First-principles data

| crystal | case | theory | remark | result |
|---|---|---|---|---|
| gaseous MgCp2 | - | PBE0-D3(BJ) | - | Mg-L bond length (L bound through C) 2.323 Å; IAO partial charge of the central Mg atom 1.79 e; net Bader charge on the Mg center 1.71 e |
| a-InGaZnO (In:Ga:Zn = 1:1:4) | Zn atom (with a share of the trapped electrons; neighbours O at 2.03, 2.03 and 2.04 Å; nearest metal Zn at 2.67 Å; 1.66 Å from the defect) at an O vacancy holding one H (charge -1; as H on metal; the missing O was bonded to 1 Ga and 2 Zn; nearest metals Zn at 1.6 Å, Zn at 1.7 Å, Zn at 2.1 Å, Zn at 2.2 Å and Zn at 3.3 Å) | HSE06 on r2SCAN geometries | such values missed their lab check; a learned potential made the glass; it may ionize in a larger cell; metals trap two of the electrons, and in HSE06 such forms are almost never as stable as charge +1; includes a lasting rearrangement of the glass | ⁶⁷Zn NMR quadrupolar coupling parameter C_Q 19.2 MHz; EFG asymmetry parameter η 0.14 |
| NO adlayer on Si-terminated TaSi2(10-12) | 1.53 nm² of surface per periodic cell | rev-vdW-DF2 | not checked against measurements; the surface itself rearranges | integral adsorption energy per adsorbate at 0.7 nm⁻² (negative if bound) -2.94 eV; integral adsorption energy per adsorbate at 2.6 nm⁻² (negative if bound) -2.78 eV; integral adsorption energy per adsorbate at 3.9 nm⁻² (negative if bound) -2.67 eV; integral adsorption energy per adsorbate at 7.9 nm⁻² (negative if bound) -2.42 eV |
| clean 2×1-reconstructed Si(001) surface containing rebonded SB steps | reaction Si2H6(g) → Si2H5* + H* (dissociative adsorption) at the two atoms of the upper terrace's last dimer (bare Si and bare Si), cell cross-section 4.73 nm² parallel to the surface | r2SCAN+rVV10 | this method missed its lab check on barriers; the steps were kept buckled, though a level form with spins is lower in some methods | activation energy with respect to the adsorbed reactant 0.34 eV; apparent barrier referenced to separated reactants -0.29 eV; Ea,rev 2.05 eV; overall activation energy, largest rise from any state to a later one 0.34 eV |
| a Si dangling bond (backed by two Ge and one O) near the interface of HfO2/SiO2 on Si0.75Ge0.25(001) strained to Si | 0.4 Å into the Si0.75Ge0.25 from interface 4, the lower (001) face of Si0.75Ge0.25 against SiO2, total charge 0, reaction: Si• + NH3 → Si-NH2 + H | HSE06 | one path at one site in one model; the bonds that change differ from those named; the end was held apart, and is no minimum; the released atom ends up bonded, not free; a doubtful saddle; no saddle lies above both ends; not checked against measurements | Ea,rev 0.00 eV |
| reactant complex of the gas-phase ligand exchange Ir(EtCp)(cod) + Al(CH3)3 → Ir(CH3)(cod) + Al(EtCp)(CH3)2 | singlet; cod: 1,5-cyclooctadiene | ωB97X-D3(BJ) | - | r(Al–C) for the bond made in the reaction 4.81 Å; Al-C Mayer bond order (bond formed by the reaction) 0.00 |
| stack of monoclinic HfO2(001) between TiN(111) electrodes | at interface 2 | PBEsol | one small model of the interface; the same calculation in HSE06 failed its lab check | SBH for electrons at the metal/oxide contact 0.72 eV |
| c-boron nitride | substitutional O on the N site (O_N), charge -1, atom: O with 3 B at 1.53 to 1.54 Å, part of the defect | PBEsol ΔSCF on r2SCAN geometries | such values missed their lab check | O 1s binding energy minus that of oxygen substituting for nitrogen in charge state +1 -2.12 eV |
| tetragonal zirconia | substitutional Ga on the Zr site (Ga_Zr) | r2SCAN with HSE06 band edges | the host's gap may be too narrow; the carriers probably lie mostly on the host's atoms; this method missed its lab check | transition level (−1/+1) above Ev 1.31 eV; transition level (−1/+1) below Ec 4.39 eV |
| sinoite (disilicon dinitride oxide) | substitutional Co on the Si site (Co_Si), growth conditions chosen to minimise the dopant's formation energy, chemical potentials of 0 eV (Co) and -1.69 eV (Si) referenced to the elements | r2SCAN with HSE06 band edges | not checked against measurements | E_f(q = +1, EF = E_VBM) 3.88 eV; E_f(q = 0, EF = E_VBM) 4.60 eV; E_f(q = -1, EF = E_VBM) 6.57 eV; E_f(q = -2, EF = E_VBM) 10.48 eV; defect formation energy E^f for a mid-gap Fermi level 3.26 eV |
| gas-phase dissociative ionization e⁻ + Ti(CF3)(OMe)3 → Ti(CF3)(OMe)2 + OCH3⁺ (rearranged) + 2 e⁻ | - | ωB97M-V//ωB97X-D3(BJ) | not checked against measurements | thermochemical threshold at 0 K 11.13 eV |
| pre-reaction complex in the gas-phase reaction of Al(CH3)3 with B(OH)(OSiH3)2 to give Al(OB(OSiH3)2)(CH3)2 and CH4 | singlet; second reactant: a molecular model of boron's hydroxyl; surface modeled: silica | ωB97X-D3(BJ) | - | r_Al–C (bond cleaved in the reaction) 1.99 Å; MBO(Al–C) for the bond broken during the reaction 1.00; r_H–O (bond cleaved in the reaction) 0.97 Å; MBO(H–O) for the bond broken during the reaction 0.85; r(Al–O) for the bond made in the reaction 3.38 Å; Al-O Mayer bond order (bond formed by the reaction) 0.00 |
| Pca2_1 HfO2 (011) slab in vacuum (8 cation layers) | polar axis: c, cell area: 37 Å², adsorbed H2O: 3 per face, H⁺ moved from positive to negative face: 1 | LDA on r2SCAN+rVV10 geometries | not checked against measurements; rough, as the bare film leaves this phase | energy change per cell on H2O uptake, relative to the bare film (negative if favourable) -9.864 eV |
| *H2O → *OH + *H over Cu(111) | - | non-spin-polarized r2SCAN+rVV10//rev-vdW-DF2 in VASP | the same calculation in rev-vdW-DF2 missed its lab check; these minima needn't be the lowest | Ea,fwd (from the adjacent pre-TS minimum) 1.167 eV; activation energy for the back reaction from the local minimum just after the saddle point 1.307 eV |
| gas-phase dissociative ionization e⁻ + pyrazole → C3H3N2⁺ (SMILES C1=C[N]N=C1) + H + 2 e⁻ | - | PBE0-D3(BJ)//ωB97X-D3(BJ) | - | thermochemical threshold at 0 K 14.01 eV |
| L12 MgAg3 | - | TASK | not checked against measurements | ballistic conductance per unit area across the (001) plane 0.822 ×10¹⁵ S/m²; ballistic conductance per unit area across the (110) plane 0.890 ×10¹⁵ S/m²; ballistic conductance per unit area across the (111) plane 0.873 ×10¹⁵ S/m²; ⟨G/A⟩ in the ballistic limit, averaged over all plane normals 0.863 ×10¹⁵ S/m² |